Calculated properties

(001) Ruddlesden-Popper distrontium titanate surface (space group #139), 6.3 Å thin film | PBEsol | calculated lowest direct bandgap: 2.021 eV